First-principles data

The reaction O-Sb(OEt)2* + H → O-Sb(OEt)* + EtOH (ligand's removal by a hydrogen atom; following O-H* + Sb(OEt)3 → O-Sb(OEt)2* + EtOH; the grafted Sb is bonded to one O of the surface) on α-cristobalite SiO2(101) with 4.9 Q3 silanols (single Si-OH) per nm² (slab model with a 1.63 nm² lateral cell) was studied in r2SCAN+rVV10 (remark: not checked against measurements; a lower path may exist), where its activation barrier (from the adsorbed state) equals 0.44 eV, its transition-state energy (relative to the separated reactants) equals 0.37 eV, its reverse barrier (from the adsorbed products) equals 1.95 eV and its overall barrier (largest rise from any state to a later one, desorption included) equals 0.86 eV.